DFT results

Crystal  Symmetry  Case  Theory  Transition level above valence band (+1/0) [eV]  Transition level below conduction band (+1/0) [eV]
ordered Hg0.25Cd0.75Te  I-42m  In substituting for Cd (InCd), crystallographic site 2b, atomic coordinates (0, 0, 0.5)  HSE06  1.15  0.00